We ran r2SCAN with spin–orbit coupling on Hg₅CsCl₁₁ (C2/m, no. 12) and found that its spin splitting ΔEVB is 0.00 meV, its coefficient α of the SOC-induced valence-band spin splitting is 0.00 eV Å, its spin-splitting energy ΔE (CB) is 0.00 meV and its spin-splitting coefficient αCB is 0.00 eV Å. We ran HSE06 on EuNaP₂S₆ (P-1, no. 2) and found that its calculated band gap Eg is 0.38 eV.